DFT results

When Ag3Al2Zn (space group Pmmn, #59) is calculated with r2SCAN, the plasma frequency is 6.73 eV, the rms Fermi velocity is 10.5 ×10⁵ m/s, the resistivity times mean free path is 12.0 ×10⁻¹⁶ Ω m², the lowest plasma frequency is 6.36 eV, the highest plasma frequency is 7.10 eV and the resistivity times mean free path along best axis is 10.7 ×10⁻¹⁶ Ω m². We ran r²SCAN+rVV10 on GeTaTe6 (space group C2/m) and found that its plasma frequency is 2.43 eV, its rms Fermi velocity is 3.83 ×10⁵ m/s, its resistivity times mean free path is 35.4 ×10⁻¹⁶ Ω m², its lowest plasma frequency is 1.09 eV, its highest plasma frequency is 2.89 eV and its resistivity times mean free path along best axis is 26.1 ×10⁻¹⁶ Ω m². When AlHfY (space group P4/nmm, #129) is calculated with r2SCAN, the plasma frequency is 2.70 eV, the rms Fermi velocity is 2.82 ×10⁵ m/s, the resistivity times mean free path is 20.5 ×10⁻¹⁶ Ω m², the lowest plasma frequency is 2.38 eV, the highest plasma frequency is 2.85 eV and the resistivity times mean free path along best axis is 19.3 ×10⁻¹⁶ Ω m². We ran r2SCAN on B2Ru5ZnZr2 (space group P4/mbm, #127) and found that its plasma frequency is 3.47 eV, its rms Fermi velocity is 2.90 ×10⁵ m/s, its resistivity times mean free path is 13.1 ×10⁻¹⁶ Ω m², its lowest plasma frequency is 2.89 eV, its highest plasma frequency is 4.40 eV and its resistivity times mean free path along best axis is 8.90 ×10⁻¹⁶ Ω m². When CuLa3Pd2 (space group P21/m, #11) is calculated with r2SCAN, the plasma frequency is 2.55 eV, the rms Fermi velocity is 2.90 ×10⁵ m/s, the resistivity times mean free path is 23.9 ×10⁻¹⁶ Ω m², the lowest plasma frequency is 2.36 eV, the highest plasma frequency is 2.83 eV and the resistivity times mean free path along best axis is 19.9 ×10⁻¹⁶ Ω m². When Mg5In (space group Cm) is calculated with r2SCAN, the plasma frequency is 6.67 eV, the rms Fermi velocity is 10.3 ×10⁵ m/s, the resistivity times mean free path is 12.2 ×10⁻¹⁶ Ω m², the lowest plasma frequency is 6.25 eV, the highest plasma frequency is 7.15 eV and the resistivity times mean free path along best axis is 10.8 ×10⁻¹⁶ Ω m². When BPt2Rh4Sn2 (space group I4/mmm, #139) is calculated with r2SCAN, the plasma frequency is 2.58 eV, the rms Fermi velocity is 2.48 ×10⁵ m/s, the resistivity times mean free path is 19.8 ×10⁻¹⁶ Ω m², the lowest plasma frequency is 2.32 eV, the highest plasma frequency is 2.69 eV and the resistivity times mean free path along best axis is 18.7 ×10⁻¹⁶ Ω m². We ran r²SCAN+rVV10 on Bi2La5Si2 (space group Cmce, #64) and found that its plasma frequency is 1.57 eV, its rms Fermi velocity is 2.05 ×10⁵ m/s, its resistivity times mean free path is 44.9 ×10⁻¹⁶ Ω m², its lowest plasma frequency is 1.40 eV, its highest plasma frequency is 1.78 eV and its resistivity times mean free path along best axis is 34.9 ×10⁻¹⁶ Ω m².